Calculated properties

| formula | system | functional | remark | piezoelectric constant d33 [pm/V] | piezoelectric constant d31 [pm/V] | piezoelectric constant d32 [pm/V] | piezoelectric constant d15 [pm/V] | piezoelectric constant d24 [pm/V] | piezoelectric constant d33,f of a clamped film (along c) [pm/V] |
|---|---|---|---|---|---|---|---|---|---|
| polar orthorhombic ZrO₂ (space group 29) with cation-site Pb at 3.12% and compensating O vacancies on 1.56% of the O sublattice | zero external stress, one Zr₃₁PbO₆₃ SQS supercell, one domain, index 1 for the long axis and 3 for the polar axis, pointing along P relative to fluorite | GGA-PBEsol | not checked against measurements | -2.2 | -2.4 | -3.9 | -3.2 | 9.6 | -4.25 |